Al1 Au1 Cd2 S4 (I4̄2m); r2SCAN (remark: doubtful); m_h* (harmonic average over directions): 1.420 m₀
Al4 H4 S3 Se1 (P1); HSE06+D3(BJ) (remark: doubtful); m_h* (harmonic average over directions): 2.498 m₀
H4 Pt1 Sr2 (I4/mmm); vdW-DF3-opt1; m_h* (harmonic average over directions): 0.546 m₀; Hill-averaged shear modulus G_H: 26.86 GPa; E_Hill: 68.08 GPa; C11: 92.99 GPa; C12: 25.34 GPa
GaAlPSb (R3m); LDA; m_h* (harmonic average over directions): 0.150 m₀; Hill-averaged shear modulus G_H: 40.51 GPa; E_Hill: 101.8 GPa; C11: 130.7 GPa; C12: 42.39 GPa
KAuH2 (Immm); PBEsol; m_h* (harmonic average over directions): 0.505 m₀
Au1 B1 Ge1 O4 (I4̄); HLE17 (remark: doubtful); m_h* (harmonic average over directions): 3.485 m₀
Mg2 Na1 P2 Rb1 (P4mm); r2SCAN (remark: doubtful); m_h* (harmonic average over directions): 0.756 m₀
Ba3 S2 Se1 (P3̄m1); AM05; m_h* (harmonic average over directions): 0.534 m₀